DFT results

* Mg3TeO6 [R-3], wavelength: 193, thickness: 1200, diameter: 40, bias: 3, gap: HSE06, bands: semilocal: a photodiode's simulation (drift-diffusion, with HSE06's gap and AMSET on r2SCAN's bands) quantum efficiency at 193 nm 100 %, saturation current density 1683.5 A/cm²
* rhombohedral InB₃O₆ [R-3], wavelength: 193, thickness: 1200, diameter: 40, bias: 3, gap: HSE06, bands: semilocal: a photodiode's simulation (drift-diffusion, with HSE06's gap and AMSET on r2SCAN's bands) quantum efficiency at 193 nm 94 %, saturation current density 547.6 A/cm²